B$_{2}$H$_{6}$ adsorbate on non-crystalline InGaZnO$_{4}$ with an areal density of 6.9 OH groups per nm² (undissociated, 0.86 molecules/nm²) was studied in RPBE-D3//r²SCAN+rVV10 (remark: not checked against measurements; one small patch, and a learned potential made the glass; the surface is metastable, as it has a lower form; at best metastable, as a reacted form is lower in r2SCAN+rVV10), where its adsorption energy (negative if bound) equals -0.38 eV.